DFT results

r2SCAN + spin-orbit coupling gives electron carriers in AlRbF4 (space group P4/mmm) a Seebeck coefficient at 900 K (doping 1e+18 per cm³) of -549 μV/K, a Seebeck coefficient at 900 K (doping 1e+19 per cm³) of -352 μV/K and a Seebeck coefficient at 900 K (doping 1e+20 per cm³) of -168 μV/K.
r2SCAN meta-GGA predicts that c-In2O3 has a highest phonon frequency of 623 cm-1, a mean phonon frequency of 328 cm-1, a Debye temperature of the mean phonon frequency of 629 K, a widest phonon gap of 30 cm-1, a zero point energy of 60.9 meV/atom and an isochoric specific heat at 298 K of 0.357 J/(g K).
r2SCAN+U predicts that hexagonal NiCsF3 (space group P63/mmc) has a highest phonon frequency of 460 cm-1, a mean phonon frequency of 222 cm-1, a Debye temperature of the mean phonon frequency of 427 K, a widest phonon gap of 12 cm-1, a zero point energy of 41.4 meV/atom and an isochoric specific heat at 298 K of 0.445 J/(g K).
r2SCAN+U gives AgMgNiF6 (space group C2/c) (at 300 K) a lattice thermal conductivity of 4.1 W/(m K), an isotopically pure lattice thermal conductivity of 4.1 W/(m K), a lattice thermal conductivity in 100 nm grains of 3.3 W/(m K), a lattice thermal diffusivity of 1.4 mm²/s, an isochoric heat capacity of 2.86 MJ/(m³ K) and a heat capacity weighted anharmonic linewidth percent of frequency of 2.2.